Ga4CuRu5 in P4/mmm by GGA-PBEsol -> density of states within about 0.2 eV of the Fermi energy 1.095 states/eV per atom
NiCrGe in P6_3/mmc by LDA (remark: not the ground state) -> density of states within about 0.2 eV of the Fermi energy 0.815 states/eV per atom, electron spin polarization in an energy window around E_F 3.09 %, largest atomic spin magnetic moment 1.450 μB, MAE per atom (> 0 for easy axis) -0.001 meV atom⁻¹, magnetocrystalline anisotropy energy density (positive for an easy axis) -0.019 MJ/m³, M_orb for the most magnetic atomic species -0.010 μB
CrRu2MoN4 in P3m1 by BLYP -> density of states within about 0.2 eV of the Fermi energy 0.706 states/eV per atom
Co4NiCu3 in R-3m, at 2.5 GPa by GGA-PBEsol -> density of states within about 0.2 eV of the Fermi energy 1.038 states/eV per atom, electron spin polarization in an energy window around E_F -70.58 %, largest atomic spin magnetic moment 1.637 μB